PBEsol gives niobium monotelluride (NbTe) (P6$_3$/mmc) ((11$\bar{2}$0) plane strained biaxially by +1%) a volume of 22.9 Å³/atom.
HSE06 predicts that Cs1 I4 Mg1 Rb1 (I4mm) has a lattice constant a of 5.874 Å, a lattice constant c of 18.60 Å, a density of 3.882 g/cm³ and a mean distance to the nearest neighbour of 3.169 Å.
r²SCAN predicts that Br4 K2 Mn1 (I4/mmm) (remark: not the ground state) has a hole mass (harmonic mean over directions) of 0.513 m_e, a shear modulus (Hill average) of 8.69 GPa, a Young's modulus (Hill average) of 22.82 GPa, an elastic constant C11 of 37.77 GPa, an elastic constant C12 of 8.95 GPa and an elastic constant C13 of 13.10 GPa.
GLLB-SC predicts that Al3 Ga1 P4 S12 Se4 (P1) (under biaxial strain of +1% in the (001) plane, other dimensions fixed) has a calculated band gap of 3.71 eV.
PBEsol gives KAgCl3 (C2/c) an elastic Debye temperature of 152.7 K.
PBEsol predicts that Ag1 Pd1 Y2 (Fm$\bar{3}$m) (remark: without LO-TO splitting) has a highest zone-center phonon frequency of 163 cm-1.
PET-OMat-S (machine-learned potential) predicts that MgGaSbS (R3m) has a formation energy of -0.67 eV/atom.
PBE0 predicts that Mg2 Se2 Sn3 Te3 (Immm) ((001) plane strained biaxially by +0.75%) has a calculated band gap of 1.25 eV.
r²SCAN predicts that Co1 Cu1 Pt2 (P4/mmm) has a density of states within about 0.2 eV of the Fermi level of 0.671 states/eV per atom, a mean Fermi velocity of 4.814 10⁵ m/s, a spin polarisation near the Fermi level of -49.59 %, a shear modulus (Hill average) of 88.82 GPa, a Young's modulus (Hill average) of 234.9 GPa and an elastic constant C11 of 403.5 GPa.
PBEsol predicts that As1 F1 Mg1 O4 Zn1 (C2/c) has a formation energy of -1.88 eV/atom.
r²SCAN+D3(BJ) predicts that discandium trisulfide (Sc$_2$S$_3$) (Fddd) (under 1.5 GPa pressure) has a volume of 20.5 Å³/atom.
PBEsol predicts that PbHgTe2 (C2) has a density of 9.138 g/cm³, a mean distance to the nearest neighbour of 3.055 Å, a lattice constant a of 7.641 Å, a lattice constant b of 13.13 Å, a lattice constant c of 7.655 Å and a β of the conventional cell of 109.8 °.